First-principles data

Crystal	Space group	Case	Functional	Remark	Result
bixbyite In2O3	Ia-3	vanadium (V, which isn't a vacancy) on In's site, charge +1, spin 1/2, on the In site with 6 O at a mean 2.19 Å, about C2 symmetry, nucleus: V with 6 O at 1.88 to 2.19 Å, part of the defect and with the most spin	HSE	transition-metal guests' couplings missed their lab check; the orbital term is left out, and may be large	⁵¹V isotropic HFCC -127 MHz; axial anisotropy (A<sub>∥</sub> − A<sub>iso</sub>)/2 of the ⁵¹V hyperfine tensor -108 MHz
dissociation of adsorbed cyclo[CH<sub>2</sub>CHCHCH<sub>2</sub>CHCHCHCH] into cyclo[CH<sub>2</sub>CHCHCHCHCHCHCH]* and H* on Rh(100)	-	-	optB88-vdW//rev-vdW-DF2	the same calculation in rev-vdW-DF2 missed its lab check	E<sub>a</sub> from the adsorbed reactant 0.62 eV; transition-state energy relative to the gas-phase reactant -2.95 eV
a-InGaO (In:Ga = 1:5)	-	Ga atom (bonded to 4 O; 3.69 Å from the defect) at an O vacancy (charge 0; the missing O was bonded to 1 In and 2 Ga; nearest metals Ga at 1.6 Å, Ga at 2.1 Å, In at 2.2 Å, Ga at 3.0 Å and Ga at 3.3 Å)	LAK on r²SCAN geometries	such values missed their lab check; a learned potential made the glass; the sign means little, as η is near 1	⁷¹Ga C_Q 20.7 MHz
SiO<sub>2</sub>(101) surface (α-cristobalite) bearing 4.9 OH/nm² as single silanols	-	reaction O-Sb(OEt)2* + H → O-Sb(OEt)* + EtOH (ligand's removal by a hydrogen atom; following O-H* + Sb(OEt)3 → O-Sb(OEt)2* + EtOH; the grafted Sb is bonded to one O of the surface), surface cell area 1.63 nm²	r²SCAN+rVV10	-	zero-point energy correction to the activation energy from the adsorbed state 0.04 eV; ZPE(TS) − ZPE(separated reactants) 0.07 eV; ZPE(adsorbed state before reaction) − ZPE(separated reactants) 0.03 eV; change in the reaction energy on including ZPE, for separated reactants going to separated products 0.24 eV
Si nitride Si-N scission by HF (Si(OH)<sub>3</sub>-NHSiH<sub>3</sub> cluster, aqueous phase)	-	6 added explicit waters, c(etchant) = 1 mol/L, along the associative path	ωB97M-V/C-PCM//B3LYP-D4	this method missed its lab check	reactant-complex free energy at 25 °C, referenced to the free reactants 22.6 kJ/mol; free energy of the Si–F bond-forming transition state TS1 relative to the isolated reactants at 25 °C 51.2 kJ/mol; Gibbs free energy change for forming the intermediate adduct from the separated reactants at 25 °C -9.3 kJ/mol; G(TS2) − G(separated reactants) for the Si–N bond-breaking step at 25 °C -8.8 kJ/mol; relative Gibbs energy of the post-reaction complex (25 °C, separated reactants as zero) -30.1 kJ/mol
Co	Fm-3m, no. 225	S<sub>i</sub> migration, ferromagnetic, H<sub>2</sub>S and H<sub>2</sub> partial pressures of 1 bar each, assuming a dilute solution and no compound formation	r²SCAN + harmonic transition-state theory on rescaled RPBE geometries and vibrations	not checked against measurements; this functional tends to overestimate metals' moments	log₁₀ of the permeability Φ (atoms m⁻¹ s⁻¹) at 100 °C -36.7; log₁₀ of the permeability Φ (atoms m⁻¹ s⁻¹) at 400 °C -11.3; log₁₀ of the permeability Φ (atoms m⁻¹ s⁻¹) at 800 °C 0.7
Al<sub>3</sub>Os<sub>2</sub>	I4/mmm, no. 139	freestanding 0.22-nm-thick (110)-oriented thin film, 1-atomic-layer slab, [1-1-1] transport direction, 300 K	RPBE on rescaled r²SCAN geometries	not checked against measurements	G<sub>ball</sub>/W (ΔE<sub>F</sub> = -0.2 eV) 2.17 G₀/nm; G<sub>ball</sub>/W (ΔE<sub>F</sub> = -0.1 eV) 2.09 G₀/nm; G<sub>ball</sub>/W (ΔE<sub>F</sub> = +0.1 eV) 2.33 G₀/nm; G<sub>ball</sub>/W (ΔE<sub>F</sub> = +0.2 eV) 2.20 G₀/nm
silicon dangling bond back-bonded to three carbon atoms near the interface of SiO<sub>2</sub> on the polar basal faces of 4H-SiC (model #3)	-	0.6 Å into the 4H-SiC from interface 1, the Si face, (0001), of 4H-SiC against SiO2, total charge 0, reaction: Si• + NH3 → Si-NH2 + H	r²SCAN	one path at one site in one model; the bonds that change differ from those named; the released atom ends up bonded, not free; not checked against measurements	activation energy of the forward reaction 0.65 eV; barrier height for the reverse reaction 1.68 eV; reaction energy ΔE<sub>r</sub> (E<sub>FS</sub> − E<sub>IS</sub>) -1.03 eV